Simulation summary

crystal; symmetry; system; functional; remark; result
Al(CH3)2Br adsorbed on Al-terminated Al3Ta(110); -; -; rev-vdW-DF2; this method missed its lab check on binding energies; "Gibbs free energy change on adsorption (harmonic) at 200 °C and 10 Pa -0.16 eV; Gibbs free energy change on adsorption (harmonic) at 300 °C and 10 Pa 0.13 eV; Gibbs free energy change on adsorption (harmonic) at 400 °C and 10 Pa 0.41 eV"
AlAs; F-43m; Mg on Al's site at the antiphase boundary on (110), after sliding sideways from the ideal structure, charge -1; r2SCAN meta-GGA; -; "shortest interatomic distance from Mg at the site adjacent to the fault plane (closest site) 2.549 angstrom; Mg nearest-neighbour distance far from the fault plane 2.55 angstrom"
amorphous phase of InGaZnO4; -; one He atom; transition-state theory on r2SCAN+rVV10; "not checked against measurements; a learned potential made the glass; uncertain by an order of magnitude or more; a real film may be far more permeable; in some cells the energy may include a settling of the glass"; "log10 of the permeation coefficient in mol/(m·s·Pa) (low-pressure limit, 25 °C, median of 5 cells) -40.9; log10 of the permeation coefficient in mol/(m·s·Pa) (low-pressure limit, 200 °C, median of 5 cells) -30.8; log10 of the permeation coefficient in mol/(m·s·Pa) (low-pressure limit, 400 °C, median of 5 cells) -25.6"
wurtzite gallium nitride; -; Ba replacing Ga (Ba_{Ga}); HSE06 hybrid DFT; not checked against measurements; "q_max (stable charge states) 1 e; q_min (lowest stable charge state) -1 e"
GeO2 etching by aqueous HF2⁻ plus NH4⁺ (cluster Ge(OH)3-OGe(OH)3, Ge-O bond broken); -; associative reaction path, 1 M etchant as a preformed complex, 3 added explicit waters; ωB97M-V/SMD//B3LYP-D4; this method missed its lab check; "in vacuo electronic energy contribution to the free energy of activation at 25 °C -103.0 kJ/mol; continuum solvation contribution to ΔG‡ at 25 °C 46.6 kJ/mol; ΔZPE‡ at 25 °C 14.2 kJ/mol; ΔH_therm contribution to ΔG‡(25 °C) -5.3 kJ/mol; entropy term (-TΔS) of the free energy barrier at 25 °C 68.3 kJ/mol"
c-silicon; -; substitutional Se impurity next to a substitutional Sb impurity (Se_{Si}–Sb_{Si}), total magnetic moment 0 μB for q = +1 and 1 μB for q = 0; HSE06 hybrid DFT; "it has rearranged away from the named sites; such values missed their lab check"; "relaxation energy in charge state +1, from the equilibrium geometry of charge state 0 0.04 eV; Huang-Rhys parameter for charge state +1, from the relaxed geometry of charge state 0 2.1; effective phonon energy at charge +1, +1/0 configuration coordinate 21 meV; relaxation energy in charge state 0, from the equilibrium geometry of charge state +1 0.04 eV; Huang-Rhys parameter for charge state 0, from the relaxed geometry of charge state +1 1.9; effective phonon energy at charge 0, +1/0 configuration coordinate 20 meV"
α-cristobalite SiO2(101) with 4.9 Q³ silanols/nm²; -; "O atom (in C4H11O3Si; bonded to C and Si) of the adsorbed product of the step O-Si(OEt)3* + H2O → O-Si(OH)(OEt)2* + EtOH (earlier: Si(OEt)4 binds at O-H and loses OEt as EtOH), surface coverage 0.61 nm⁻²"; PBEsol ΔSCF on r2SCAN+rVV10 geometries; "not checked against measurements; the product may have lower forms"; O 1s BE shift from O bonded to C and Si in TEOS vapor 0.33 eV
lone Ru adatom at an A-type step edge on the Ru(0001) surface; -; -; r2SCAN+rVV10; "this method missed its lab check on barriers; the slab's magnetism may be an artefact"; "diffusion barrier for hopping along the lower step edge 1.007 eV; E_hop for descent over the step (from the upper edge) 0.948 eV; step-edge exchange barrier for downward transport, referenced to the adatom at the upper edge 0.488 eV"
amorphous In-Ga-Zn oxide (In:Ga:Zn = 2:1:1); -; "Ga atom (bonded to 4 O; 2.59 Å from the defect) at interstitial H (charge +1; as a hydroxyl; nearest metals In at 2.6 Å, Ga at 2.6 Å, In at 2.6 Å, Ga at 2.6 Å and In at 2.9 Å)"; r2SCAN meta-GGA; "such values missed their lab check; a learned potential made the glass; includes a lasting rearrangement of the glass"; "⁷¹Ga quadrupolar coupling constant C_Q -14.3 MHz; asymmetry η_Q of the quadrupole coupling tensor 0.60"
gas-phase reaction GaCl2(StBu) → GaCl2 + StBu; -; -; a collision-limit estimate on r2SCAN-D4//PBE0-D3(BJ); not checked against measurements; "upper-limit estimate of log10(k_∞ / s⁻¹) at T = 200 °C -15.0; upper-limit estimate of log10(k_∞ / s⁻¹) at T = 300 °C -8.9; upper-limit estimate of log10(k_∞ / s⁻¹) at T = 400 °C -4.7"
bare C54-TiSi2(001); -; "C atom (bonded to H, 2 C and Hf; one of 2 alike) of intact adsorbed HfCp(NMe2)3, coverage 0.64 per nm²"; r2SCAN ΔSCF on r2SCAN+rVV10 geometries; "not checked against measurements; the thin slab distorts; the surface is metastable, as it has a lower form; partly dissociated, with a bond stretched by over 18%"; "core-level C 1s binding-energy shift (relative to C bonded to H, 2 C and Hf in gaseous HfCp(NMe2)3, after adding the adsorbate-free surface's work function) -1.79 eV; initial-state part of the C 1s shift (relative to C bonded to H, 2 C and Hf in gaseous HfCp(NMe2)3, after adding the adsorbate-free surface's work function) 0.13 eV; final-state (screening) part of the C 1s shift (relative to C bonded to H, 2 C and Hf in gaseous HfCp(NMe2)3, after adding the adsorbate-free surface's work function) -1.92 eV"
4H-silicon carbide; No. 186; F in an interstitial position next to F replacing C (F_{i}–F_{C}), 4H polytype, charge +1, spin 1/2, on the quasi-cubic site of C, about C1 symmetry, nucleus: Si with 1 F at 1.82 Å and 3 C at 1.83 to 1.86 Å, with the most spin; DD-PBE0 on HSE06 geometries; "probably depends on the cell's size; the isotropic part lacks core polarization"; "Fermi-contact hyperfine coupling a for silicon-29 -38.4 MHz; silicon-29 dipolar hyperfine coupling constant (A∥ − A_iso)/2 -17.3 MHz"
a free-standing (010) film of 6 cation layers cut from monoclinic (P21/c) HfO2; -; with 2 × (O replaced by 2 F) on each face per 26 Å² cell; r2SCAN+rVV10; "not checked against measurements; the k-mesh can miss a band edge"; electron affinity from the bulk CBM, averaged over both surfaces 4.54 eV
wurtzite-structure GaN containing 8.33 at.% zinc and 8.33 at.% germanium relative to total cations; -; no applied stress, one SQS realization with cell contents Ga40Zn4Ge4N48, uniformly poled (one domain); DFT-LDA; not checked against measurements; "elastic constant C11 356 GPa; elastic constant C12 136 GPa; elastic constant C13 100 GPa; elastic constant C33 394 GPa; elastic constant C44 93 GPa"
H_i in an m-HfO2(010) stack with Pt(111) electrodes on both sides; -; 1.7 Å from the outermost atomic plane of the electrode at interface 1, 9.4×10¹³ cm⁻²; r2SCAN meta-GGA; "one site in one model; only its sign was checked against measurements"; electron barrier shift (positive for an increase in effective work function) -0.04 eV
hexagonal lanthanum oxide; -; Sn in an interstitial position (Sn_{i}), at the energy minimum of the migration path; DFT (PBEsol); "a rival form or path lies close; not checked against measurements"; "lowest principal value of the force dipole tensor at defect charge q = +4, Fermi level at the top of the valence band (positive when it dilates the crystal) 15.1 eV; middle of the three eigenvalues of the elastic dipole P, charge state q = +4, Fermi level pinned at the VBM, P > 0 for expansion 15.1 eV; largest eigenvalue of the defect force-dipole tensor at charge +4, with the Fermi level at the valence band edge (positive when the defect expands the lattice) 28.8 eV"